DFT results

Formula	Space group	System	Functional	Remark	Theoretical band gap [eV]
Mg3Y2Au4	-	(10-10) thin film, ~8 Å thick, indexed on the ordered crystal's axes, outermost Au replaced by Cu	PBEsol	-	0.00
MnBiS2Cl	Pnma	(010) surface, 7.7 Å film	HSE06	not the ground state	2.60
NiCu	C2/m, #12	-	vdW-DF-cx	-	0.00
HfIrAl2(010)	Cmcm, #63	slab thickness = 19.1 Å	rMS-RPBEl	-	0.00
RhAg8	I4/mmm	(100) surface, 8.5 Å film	vdW-DF2	-	0.00
Hf2IrCo2	-	(100) thin film, ~10 Å thick, indexed on the ordered crystal's axes, outermost Co replaced by Fe	HSEsol	-	0.00
KLaSSe(11-20)	R3m, #160	slab thickness = 6.5 Å	r²SCAN	-	2.15
Ba2CaB2S6(100)	C2/m, #12	slab thickness = 5.0 Å	MS-PBEl	-	2.94